## trigonal Sr2Al2Te5 [P-3m1, trigonal]
r2SCAN+D3(BJ) results
directionally averaged hole effective mass (harmonic mean): 0.535 m_e

## Ti3Pt2NiSi3 [P3m1], +2% uniaxial strain along [11-20], other dimensions held
DFT-PBEsol results
remark: doubtful
directionally averaged hole effective mass (harmonic mean): 1.648 m_e

## monoclinic Zr2SOH2Br2 [Pm, monoclinic]
r2SCAN+D3(BJ) results
directionally averaged hole effective mass (harmonic mean): 1.028 m_e
median of the optical transition energies: 6.004 eV

## ilmenite-type ZnSiO3 [R-3, rhombohedral], (10-10)-plane biaxial strain: +2%
PBEsol+D3 results
directionally averaged hole effective mass (harmonic mean): 1.557 m_e

## monoclinic C6H8N2 [P21/c, monoclinic]
r2SCAN+D4 results
directionally averaged hole effective mass (harmonic mean): 1.732 m_e

## cubic TiRuAl2 [F-43m, cubic], (111)-plane biaxial strain: +2.25%
DFT-PBEsol results
remark: doubtful: the gap is so narrow that the bands may be inverted
directionally averaged hole effective mass (harmonic mean): 0.678 m_e

## Ba2SrPbTe4 [P2/m]
DFT-r2SCAN results
directionally averaged hole effective mass (harmonic mean): 0.637 m_e
VRH shear modulus G: 19.65 GPa
VRH Young's modulus: 49.47 GPa
ν (Hill average): 0.259
longitudinal sound speed in the polycrystalline material: 3.287 km s⁻¹

## rhombohedral TiSn3S7Se [R3m, rhombohedral], +2% axial strain in the [0001] direction
DFT-HSE06 results
remark: doubtful: the k-points may have missed a band edge, or a crossing of bands
directionally averaged hole effective mass (harmonic mean): 1.322 m_e

## tetragonal Al4GeSb2Se [I-42m, tetragonal], in the Ga4GeSb2Se lattice
DFT-PBEsol results
directionally averaged hole effective mass (harmonic mean): 0.200 m_e
VRH shear modulus G: 29.61 GPa
VRH Young's modulus: 75.99 GPa
C11: 84.93 GPa
C12: 45.83 GPa

## tetragonal Li3VO4 [I-42m, tetragonal]
r2SCAN-L results
remark: doubtful
directionally averaged hole effective mass (harmonic mean): 4.395 m_e

## trigonal ZnBi2S4 [P-3m1, trigonal]
MGGAC results
directionally averaged hole effective mass (harmonic mean): 5.927 m_e

## tetragonal Y2SeO6 [I-42m, tetragonal], in the Y2SO6 lattice
revTPSS results
remark: doubtful
directionally averaged hole effective mass (harmonic mean): 1.814 m_e

## triclinic C3H5N9 [P-1, triclinic]
rVV10 results
remark: doubtful
directionally averaged hole effective mass (harmonic mean): 5.437 m_e

## hexagonal CHCl3 [P63, hexagonal], under 3 GPa pressure
GLLB-SC results
directionally averaged hole effective mass (harmonic mean): 3.281 m_e

## tetragonal SrCu2O2 [I41/amd, tetragonal], (100)-plane biaxial strain: +1.5%
DFT-PBEsol results
directionally averaged hole effective mass (harmonic mean): 0.670 m_e
energy relative to the unstrained structure: 2.928 meV atom⁻¹

## trigonal CsCaSbCl6 [P312, trigonal]
DFT-PBEsol results
remark: doubtful
directionally averaged hole effective mass (harmonic mean): 6.958 m_e

## triclinic C8H9NOS [P-1, triclinic], under 4.5 GPa pressure
SCAN+rVV10 results
directionally averaged hole effective mass (harmonic mean): 1.832 m_e

## trigonal NaBaLaBr6 [P3, trigonal], (0001)-plane biaxial strain: +1%
TASK results
remark: doubtful
directionally averaged hole effective mass (harmonic mean): 2.079 m_e

## orthorhombic Pb4GaTaO8 [Cmmm, orthorhombic], under 2 GPa pressure
DFT-r2SCAN results
directionally averaged hole effective mass (harmonic mean): 0.537 m_e

## orthorhombic Ca2SO [Pmma, orthorhombic]
DFT-r2SCAN results
remark: doubtful
directionally averaged hole effective mass (harmonic mean): 0.452 m_e

## rhombohedral ZnInPTe [R3m, rhombohedral]
DFT-r2SCAN results
directionally averaged hole effective mass (harmonic mean): 0.196 m_e
VRH shear modulus G: 29.15 GPa
VRH Young's modulus: 75.03 GPa
C11: 106.3 GPa
C12: 39.34 GPa

## rhombohedral Ba2BiI [R-3m, rhombohedral]
DFT-PBEsol results
directionally averaged hole effective mass (harmonic mean): 0.449 m_e
VRH shear modulus G: 12.12 GPa
VRH Young's modulus: 30.60 GPa
C11: 41.46 GPa
C12: 13.53 GPa

## triclinic CaPb2O5 [P-1, triclinic]
DFT (LDA) results
remark: doubtful
directionally averaged hole effective mass (harmonic mean): 3.080 m_e

## rhombohedral RbRhSe2 [R-3m, rhombohedral]
DFT (LDA) results
directionally averaged hole effective mass (harmonic mean): 1.015 m_e